isolated neutral B–Tl diatomic system, state: lowest found, energy reference: free atoms by scalar-relativistic LDA (remark: not checked against measurements; lacks spin-orbit coupling, which matters here) => interaction energy (0.8 Å apart) 134.9 eV, interaction energy (0.9 Å apart) 82.80 eV, interaction energy (1 Å apart) 51.87 eV, interaction energy (1.1 Å apart) 32.77 eV, interaction energy (1.2 Å apart) 20.55 eV, interaction energy (1.3 Å apart) 12.53 eV
an extra Zn atom in amorphous SiO2 with one OH group to six Si, mean over cells' lowest sites by HSE06 on r2SCAN geometries (remark: not checked against measurements; the glass is a bond-switching model) => transition level above valence band (+2/0) 3.40 eV
Ga$_2$O$_3$ with an amorphous structure, O atom (bonded to 3 Ga at 1.82 to 1.87 Å), defect-free quenched configuration #2 by HSE06 on r2SCAN geometries (remark: such values missed their lab check; a learned potential made the glass) => quadrupole coupling C_Q of ¹⁷O 5.30 MHz
amorphous Hf2Si2O5N2, reaction Si-O + HF → Si-F + H-O of one molecule with one Si-O bond, at one 1.6 Å bond picked for a low transition state, with the attacked Si bonded to 3 O and 1 N, and the leaving O to 1 Si and 1 Hf at an angle of 137° to the bond, in the product by r2SCAN+rVV10 (remark: a learned potential made the glass; other bonds change too; the attacked bond doesn't fully break) => Bader charge of the attacked Si 3.21 e, Bader charge of the leaving O -1.42 e, Bader charge of the molecule's F -0.86 e, Bader charge of the transferred H 0.66 e
bare NiSi(010) slab cut from the Pnma cell with b as its shortest edge, reaction [C6H5N]H* + HfCl4 → [C6H5N]HfCl3* + HCl at a full inhibitor layer of aniline (bound by aniline → C6H6N* + H*; 2.7 per nm²), 1.13 nm² periodic slab model by optB88-vdW//r2SCAN+rVV10 (remark: not checked against measurements; other bonds change too; the slab has a lower form) => reaction energy (from the separated reactants to the separated products) 0.03 eV
bare GaN(10-10), surface Ga atom (bonded to 3 N, and to O of the adsorbate; 0.1 Å above the adsorbate-free surface's top heavy atom) beside reacted EtOH (split into C2H5O (on Ga) and H (on N)), coverage 1.01 per nm² by HSE06 ΔSCF on r2SCAN+rVV10 geometries (remark: its lab check passed, but had no case like this; its calibration, in a metal, may not carry over; other products may be lower) => core-level Ga 2p3/2 binding energy (from the vacuum level of the adsorbate-free surface, calibrated to one measured line) 1121.73 eV
a 3-atom Ag cluster on bare β-Si3N4(0001), lowest form found, unreacted with the surface by r2SCAN+rVV10 (remark: this method missed its lab check; the surface is metastable, as it has a lower form; the flat form isn't level) => binding energy per atom against isolated adatoms (positive if bound) 0.14 eV, energy to detach one atom as an isolated adatom 0.26 eV, energy per atom relative to the bulk metal 0.52 eV, binding energy per atom against free atoms (positive if bound) 2.65 eV
gas-phase reaction SnH3(NMe2) → SnH2 + HNMe2 by ωB97M(2)//PBE0-D3(BJ) (remark: not checked against measurements) => activation enthalpy at 298 K (one step) 187.8 kJ/mol
Al$_2$Cu (I4/mcm), Cl in an interstitial position, lowest-energy site, Cl coordinated by 4 Al, relative to gas-phase Cl$_2$ by r2SCAN meta-GGA (remark: not checked against measurements) => solution energy (without zero-point energy) 1.20 eV, solution energy (with zero-point energy) 1.22 eV
Ti on Si sites of the (113) twin boundary in the C54 polymorph of TiSi$_2$, solute loading 1.4 atoms nm⁻², a the shortest axis, c the longest by PBEsol + Landauer transport (remark: the same calculation in r2SCAN missed its lab check on pure metals' clean boundaries; may not be converged) => specific resistance added to the clean boundary's 0.090 fΩ m², specific resistance 1.75 fΩ m², mean electron reflection probability 51.2 %, Landauer conductance per area 0.2931 ×10¹⁵ S/m²
a-InGaZnO (In:Ga:Zn = 1:3:2), Ga atom (bonded to 3 O and 1 H; to 4 O without the defect; 1.74 Å from the defect) at an O vacancy holding one H (charge +1; as H on metal; the missing O was bonded to 1 In and 2 Ga; nearest metals Ga at 1.9 Å, Ga at 1.9 Å, In at 2.7 Å, Zn at 3.4 Å and In at 3.5 Å) by HSE06 on r2SCAN geometries (remark: such values missed their lab check; a learned potential made the glass) => quadrupole coupling C_Q of ⁷¹Ga 28.6 MHz
amorphous Si2N2O with 1.7 NH2, 3.4 OH and 3.4 NH per nm², etch step (*NH)2(*O)SiF + HF(g) + NH3(g) → (*NH)(*O)SiF2 + *NH2 + NH3(g) (HF breaking the Si-N back bond, with NH3 as the proton's relay), at the Si that starts bonded to F at 1.59, O at 1.64, N at 1.69 and N at 1.71 Å, whose 1.71 Å bond breaks, 1.18 nm² cell by HSE06-D3(BJ)//r2SCAN+rVV10 (remark: not checked against measurements; one patch of a glass that a learned potential made; one site of one small amorphous model; the surface is metastable, as it has a lower form) => co-adsorption energy of both molecules before reaction (negative if bound) -1.24 eV
SiC (P6$_3$mc), 4H, (0001)[2$\bar{1}$$\bar{1}$0] shear, all other stress components relaxed by GGA-PBEsol => true shear stress (at 1.4% shear strain) 2.20 GPa, true shear stress (at 3.5% shear strain) 5.46 GPa, true shear stress (at 7% shear strain) 10.7 GPa, true shear stress (at 10.5% shear strain) 15.6 GPa, true shear stress (at 14% shear strain) 20.0 GPa, true shear stress (at 17.5% shear strain) 23.7 GPa
the gas-phase abstraction Cu(iPr-amd) + H → Cu(CH3CH(CH2)NC(CH3)NCH(CH3)CH3) + H2, iPr-amd: N,N'-diisopropylacetamidinate by transition-state theory with Eckart tunneling on PW6B95-D3(BJ)//ωB97X-D3(BJ) (remark: not checked against measurements; the pair may be trapped as a complex) => log10 of the rate constant in cm³ molecule⁻¹ s⁻¹ (100 °C, high-pressure limit) -12.2, log10 of the rate constant in cm³ molecule⁻¹ s⁻¹ (200 °C, high-pressure limit) -12.1, log10 of the rate constant in cm³ molecule⁻¹ s⁻¹ (300 °C, high-pressure limit) -12.0, log10 of the rate constant in cm³ molecule⁻¹ s⁻¹ (400 °C, high-pressure limit) -11.9
one Pb atom on substrate-free monolayer 1H-MoS$_2$ with a Mo-centred vacancy including three of its first-shell S atoms (cut from the top face) by rev-vdW-DF2 on r2SCAN+rVV10 geometries (remark: not checked against measurements; leaving the opening costs more) => barrier to pass through the sheet from where it lands (from above) 1.55 eV, barrier to pass through the sheet from where it lands (from below) 1.70 eV
tetragonal PdO (P4$_2$/mmc) by r2SCAN + Boltzmann transport with electron-phonon scattering (remark: this method missed its lab check; it has a gap, or nearly one, in some functional, so may be no metal) => phonon-limited resistivity at 295 K (along a) 25.7 μΩ cm, phonon-limited resistivity at 295 K (along c) 50.8 μΩ cm, phonon-limited resistivity at 295 K (from the conductivity's mean over directions) 30.8 μΩ cm, electron mean free path at 295 K, as ρλ over the phonon-limited resistivity 21.0 nm
the gas-phase dissociative ionization e⁻ + CF3OH → CF3⁺ + OH + 2 e⁻, parent molecule: trifluoromethanol by ωB97M-V//ωB97X-D3(BJ) => thermochemical threshold energy at 0 K 13.82 eV
amorphous SiO2 with 4.1 OH per nm², reaction O-H* + HfCl4 → O-HfCl3* + HCl at a full inhibitor layer of bis(dimethylamino)dimethylsilane (bound by SiMe2(NMe2)2 + H* → SiC4H12N* + C2H7N; 2.1 per nm²), less one molecule per cell,, 1.45 nm² cell, gas at 10 Pa by transition-state theory on r2SCAN+rVV10 (remark: not checked against measurements; an unconfirmed saddle; one patch of a glass that a learned potential made; the reference layer relaxed to a lower form; the slab has a lower form; with estimated vibrations) => log10 of the net rate per site in s⁻¹, ignoring competing reactions (150 °C) 4.0, log10 of the net rate per site in s⁻¹, ignoring competing reactions (250 °C) 3.6, log10 of the net rate per site in s⁻¹, ignoring competing reactions (350 °C) 2.9
wurtzite InN (P63mc), O on N's site, charge +1 by HSE06 hybrid DFT => on-site force constant of O (softest direction) 8.4 eV/Å², on-site force constant of O (intermediate direction) 8.7 eV/Å², on-site force constant of O (stiffest direction) 8.7 eV/Å²
the gas-phase reaction Si(OMe)3(OiPr) → SiH(OMe)3 + Me2CO by CCSD(T)//PBE0-D3(BJ) (remark: not checked against measurements) => activation enthalpy at 298 K (one step) 298.8 kJ/mol
OH-terminated amorphous Al$_2$O$_3$ (7.2 OH nm⁻²), reaction O-H* + Mo(MeCp)(CO)2(NO) → O-Mo(CO)2(NO)* + MeCpH (Mo(MeCp)(CO)2(NO) = dicarbonyl(methylcyclopentadienyl)(nitrosyl)molybdenum), 1.11 nm² periodic slab model by ωB97M-V//r2SCAN+rVV10 (remark: not checked against measurements; one patch of a glass that a learned potential made; the slab has a lower form) => reaction energy (from the separated reactants to the adsorbed products) 0.23 eV, reaction energy (from the separated reactants to the separated products) 1.04 eV, reaction energy (from the separated reactants to the separated products, with the surface annealed) 0.68 eV, desorption energy of the gaseous product 0.81 eV
the gas-phase addition VOCl3 + H2O → V(OH)2Cl3 by ωB97X-D3(BJ) => Hirshfeld charge on the V in the product 0.45 e
L12 Pd$_3$Ti, geometry optimized at the r²SCAN level by LAK + Boltzmann transport with a constant relaxation time (remark: the same calculation in r2SCAN missed its lab check on Hall coefficients for a constant mean free path; the mean Hall coefficient's sign depends on the scattering that is assumed) => ordinary weak-field Hall coefficient at 295 K (negative if electron-like) 16.4 ×10⁻¹⁰ m³/C
reaction IrCp(CO)* → Ir(CO)* + (Cp)* on Si-terminated IrSi(011) (axes b < a < c) by RPBE//rev-vdW-DF2 => activation barrier from the adsorbed reactant 0.20 eV
OH-terminated amorphous HfO$_2$ (6.7 OH nm⁻²), (cyclopentadienyl)tris(dimethylamido)hafnium adsorbed on a full inhibitor layer of butyl(dimethylamino)dimethylsilane (bound by SiMe2(nBu)(NMe2) + H* → SiC6H15* + C2H7N; 2.5 per nm²), 1.19 nm² periodic slab model by optB88-vdW//r2SCAN+rVV10 (remark: not checked against measurements; one patch of a glass that a learned potential made) => molecular adsorption energy (negative if bound) -1.07 eV
Cl-covered Si(001)-2×1, reaction Sn (second layer) + Si (top layer) → Sn (top layer) + Si (second layer) (direct exchange between the top two layers; the two bonded atoms swap places directly, with no adatom or vacancy to help), 2.36 nm² cell by transition-state theory on r2SCAN+rVV10 (remark: not checked against measurements) => log10 of the rate constant of crossing the barrier in s⁻¹ (400 °C) -8.4, log10 of the rate constant of crossing the barrier in s⁻¹ (600 °C) -3.4, log10 of the rate constant of crossing the barrier in s⁻¹ (800 °C) -0.3, log10 of the rate constant of crossing the barrier in s⁻¹ (1000 °C) 1.9
single Mo adatom on Ru(0001) covered by one pseudomorphic Rh layer by GGA-PBEsol (remark: the same calculation in r2SCAN+rVV10 missed its lab check on metal adatoms; the added element's arrangement is assumed) => adsorption energy from the free atom (negative if bound) -5.494 eV
gaseous CoI2, name: cobalt diiodide by ωB97X-D3(BJ) => zero-point energy 0.039 eV
Mo(OH)Cl4 adsorbed on Mo/N-terminated β-Mo2N(001) by rev-vdW-DF2 (remark: this method missed its lab check) => formation energy (against Mo(s), HCl(g), H2O(g) and H2(g)) -7.10 eV
P21/c monoclinic ZrO$_2$ with 6.25% Gd and 6.25% Ga cation-site substitution and 3.12% compensating O-site vacancies, stress-free, Zr$_{28}$Gd$_2$Ga$_2$O$_{62}$ SQS supercell, one configuration by r2SCAN+rVV10 => effective coordination number of O 3.3, mean bond length of O 2.131 Å
F on O's site in amorphous In-Ga-Zn oxide (In:Ga:Zn = 1:2:1), at an O site originally bonded to Ga at 1.95 Å, Ga at 1.98 Å, Zn at 2.03 Å, In at 2.16 Å by HISS (remark: a learned potential made the glass; not checked against measurements; one site in one model; includes a lasting rearrangement of the glass) => reaction energy of filling the O vacancy (negative if favourable) (from ½F2, charge 0 when empty and +1 when filled, Fermi level at the conduction band minimum) -4.42 eV, reaction energy of filling the O vacancy (negative if favourable) (from ½F2, charge +2 when empty and +1 when filled, Fermi level at the conduction band minimum) -5.45 eV
amorphous In-Zn oxide (In:Zn = 1:1), O atom (bonded to 4 In at 2.10 to 2.22 Å), defect-free, quenched sample 1 by r2SCAN with semicore states (remark: such values missed their lab check; a learned potential made the glass) => quadrupole coupling C_Q of ¹⁷O -1.65 MHz